Simulation summary

r²SCAN+D3(BJ) gives LiLa₂AuO₂Te₂ (space group #115) an effective mass of electrons of 3.73 m0.
DFT (PBEsol) predicts that K₂AgNbO₄ (space group #82) has an effective mass of electrons of 0.66 m0.
hybrid DFT (HSE06) gives Na2CaMgAs2 (space group P-4m2) an effective mass of electrons of 0.16 m0.
HLE17 gives SrIn₂PbCl₆ (space group #146) an effective mass of electrons of 1.76 m0.
DFT (PBEsol) predicts that KNaCaSn (space group #216) has an effective mass of electrons of 0.23 m0.
LDA (VWN) gives SrCaO₂ (space group #166) an effective mass of electrons of 0.53 m0.
r²SCAN+D3(BJ)-ATM predicts that Y₂ZnGeN₄ (space group #82) has an effective mass of electrons of 0.43 m0.
DFT (PBEsol) gives Sr₄SeTe₃ (space group #65) (remark: doubtful) an effective mass of electrons of 0.34 m0.
MVS predicts that PbHg₂MgTe₂S₂ (space group #5) has an effective mass of electrons of 0.40 m0.
TASK predicts that Li₂ZnF₄ (space group #139) has an effective mass of electrons of 0.75 m0.
TASK gives CuSiAsS (space group #160) an effective mass of electrons of 0.27 m0.
r²SCAN+rVV10 predicts that Au₃VSe₄ (space group #215) has an effective mass of electrons of 1.76 m0.